* underdense amorphous InGaZnO4 of density 5.24 g/cm³, O atom (bonded to 2 In, 1 Ga and 1 Zn; 3.05 Å from the defect) at an O vacancy with one H 2.1 Å away (charge -1; as H on metal; the missing O was bonded to 2 Ga and 1 Zn; the metals nearest to the vacant site are Ga at 1.4 Å, Ga at 1.4 Å, Zn at 1.9 Å, Ga at 3.8 Å and In at 3.8 Å): r²SCAN (remark: such values missed their lab check; a learned potential made the glass; metals trap two of the electrons, and in HSE06 such forms are almost never as stable as charge +1) ¹⁷O quadrupole coupling C_Q (eQV_zz/h) -2.58 MHz, EFG tensor asymmetry 0.33
* a-InZnO (In:Zn = 1:2), O atom (bonded to 1 In and 3 Zn at 1.91 to 2.12 Å) (the lower in coupling of 2 such), pristine, quenched model 7: r2SCAN with semicore states (remark: such values missed their lab check; a learned potential made the glass) ¹⁷O quadrupole coupling C_Q (eQV_zz/h) 2.89 MHz
* a-In–Ga–Zn–O with cation ratio In:Ga:Zn = 1:4:1, O atom (bonded to 2 Ga and 1 Zn; 2.96 Å from the defect) at an O vacancy holding one H (charge -1; as H on metal; the missing O was bonded to 2 Ga and 1 Zn; nearest metals Zn at 1.6 Å, Ga at 1.7 Å, Ga at 1.9 Å, Ga at 3.2 Å and Ga at 3.2 Å): r²SCAN (remark: such values missed their lab check; a learned potential made the glass; metals trap two of the electrons, and in HSE06 such forms are almost never as stable as charge +1) ¹⁷O quadrupole coupling C_Q (eQV_zz/h) 4.92 MHz, EFG tensor asymmetry 0.31
* amorphous In-Ga-Zn oxide (In:Ga:Zn = 1:3:2), O atom (bonded to 2 In and 1 Ga; 3.05 Å from the defect) at an O vacancy (charge 0; the missing O was bonded to 2 In, 1 Ga and 1 Zn; nearest metals In at 1.8 Å, Zn at 1.9 Å, In at 2.3 Å, Zn at 3.2 Å and Ga at 3.2 Å): HSE06 on r2SCAN geometries (remark: such values missed their lab check; a learned potential made the glass; includes a lasting rearrangement of the glass) ¹⁷O quadrupole coupling C_Q (eQV_zz/h) 5.79 MHz
* amorphous In2O3, O atom (bonded to 4 In; 3.62 Å from the defect) at interstitial H (charge -1; as H on metal; nearest metals In at 1.9 Å, In at 2.1 Å, In at 2.9 Å, In at 3.3 Å and In at 3.4 Å): HSE06 on r2SCAN geometries (remark: such values missed their lab check; a learned potential made the glass; usually not the lowest form at this charge) ¹⁷O quadrupole coupling C_Q (eQV_zz/h) 3.10 MHz
* a-InGaO (In:Ga = 1:5), O atom (bonded to 1 In and 2 Ga at 1.88 to 2.07 Å), pristine, quenched model 8: LAK on r2SCAN geometries (remark: such values missed their lab check; a learned potential made the glass) ¹⁷O quadrupole coupling C_Q (eQV_zz/h) 3.82 MHz
* a-InGaO (In:Ga = 2:1), O atom (bonded to 4 In; 3.99 Å from the defect) at interstitial H (charge -1; as H on metal; nearest metals Ga at 1.6 Å, In at 2.1 Å, In at 2.6 Å, In at 3.2 Å and In at 3.5 Å): HSE06 on r2SCAN geometries (remark: such values missed their lab check; a learned potential made the glass; usually not the lowest form at this charge) ¹⁷O quadrupole coupling C_Q (eQV_zz/h) 4.45 MHz
* a-In–Ga–Zn–O with cation ratio In:Ga:Zn = 2:3:1, O atom (bonded to 2 In, 1 Ga and 1 Zn at 1.95 to 2.34 Å), pristine, quenched model 7: LAK on r2SCAN geometries (remark: such values missed their lab check; a learned potential made the glass) ¹⁷O quadrupole coupling C_Q (eQV_zz/h) 2.72 MHz
* amorphous In-Ga-Zn oxide (In:Ga:Zn = 5:1:3), O atom (bonded to 2 In and 1 Ga; 2.98 Å from the defect) at an O vacancy holding one H (charge +1; as H on metal; the missing O was bonded to 3 In and 1 Zn; nearest metals Zn at 1.9 Å, In at 2.1 Å, In at 2.2 Å, In at 2.8 Å and Zn at 3.0 Å): r²SCAN (remark: such values missed their lab check; a learned potential made the glass) ¹⁷O quadrupole coupling C_Q (eQV_zz/h) 6.05 MHz, EFG tensor asymmetry 0.49
* a-GaZnO (Ga:Zn = 1:2), O atom (bonded to 1 Ga and 3 Zn at 1.86 to 2.11 Å), pristine, quenched model 3: r2SCAN with semicore states (remark: such values missed their lab check; a learned potential made the glass; the sign means little, as η is near 1) ¹⁷O quadrupole coupling C_Q (eQV_zz/h) -3.40 MHz
* amorphous In-Zn oxide (In:Zn = 5:1), O atom (bonded to 4 In; 3.32 Å from the defect) at interstitial H (charge +1; as a hydroxyl; nearest metals In at 2.5 Å, In at 2.6 Å, In at 2.7 Å, In at 2.8 Å and In at 3.2 Å): LAK on r2SCAN geometries (remark: such values missed their lab check; a learned potential made the glass) ¹⁷O quadrupole coupling C_Q (eQV_zz/h) 1.37 MHz
* a-InGaO (In:Ga = 1:2), O atom (bonded to 3 Ga; 2.37 Å from the defect) at an O vacancy holding one H (charge +1; as H on metal; the missing O was bonded to 3 Ga; nearest metals Ga at 1.9 Å, Ga at 2.3 Å, Ga at 2.7 Å, Ga at 2.9 Å and Ga at 2.9 Å): HSE06 on r2SCAN geometries (remark: such values missed their lab check; a learned potential made the glass) ¹⁷O quadrupole coupling C_Q (eQV_zz/h) 7.02 MHz
* a-In–Ga–Zn–O with cation ratio In:Ga:Zn = 3:1:1, O atom (bonded to 4 In; 3.26 Å from the defect) at an O vacancy with one H 2.9 Å away (charge -1; as H on metal; the missing O was bonded to 2 In, 1 Ga and 1 Zn; the metals nearest to the vacant site are Ga at 1.4 Å, In at 2.0 Å, In at 2.2 Å, Zn at 2.4 Å and Ga at 3.2 Å): LAK on r2SCAN geometries (remark: such values missed their lab check; a learned potential made the glass; the structure isn't a minimum in HSE06; it may ionize in a larger cell; metals trap two of the electrons, and in HSE06 such forms are almost never as stable as charge +1) ¹⁷O quadrupole coupling C_Q (eQV_zz/h) 3.75 MHz
* a-GaZnO (Ga:Zn = 1:1), O atom (bonded to 2 Ga and 1 Zn; 3.95 Å from the defect) at interstitial H (charge -1; as a hydroxyl; nearest metals Zn at 2.4 Å, Ga at 2.5 Å, Ga at 2.6 Å, Zn at 2.7 Å and Ga at 3.0 Å): HSE06 on r2SCAN geometries (remark: such values missed their lab check; a learned potential made the glass; metals trap two of the electrons; includes a lasting rearrangement of the glass) ¹⁷O quadrupole coupling C_Q (eQV_zz/h) -5.82 MHz
* a-InZnO (In:Zn = 1:1), O atom (bonded to 3 In and 1 Zn; 2.93 Å from the defect) at an O vacancy (charge +2; the missing O was bonded to 2 In and 2 Zn; nearest metals Zn at 2.1 Å, In at 2.3 Å, Zn at 2.5 Å, In at 3.0 Å and In at 3.6 Å): LAK on r2SCAN geometries (remark: such values missed their lab check; a learned potential made the glass; includes a lasting rearrangement of the glass) ¹⁷O quadrupole coupling C_Q (eQV_zz/h) -3.10 MHz
* a-InZnO (In:Zn = 2:1), O atom (bonded to 2 In and 2 Zn; 2.94 Å from the defect) at an O vacancy holding two H (charge 0; as two H on metals; the missing O was bonded to 3 In and 1 Zn; nearest metals In at 2.0 Å, In at 2.1 Å, In at 2.4 Å, Zn at 2.7 Å and In at 3.3 Å): LAK on r2SCAN geometries (remark: such values missed their lab check; a learned potential made the glass) ¹⁷O quadrupole coupling C_Q (eQV_zz/h) -2.73 MHz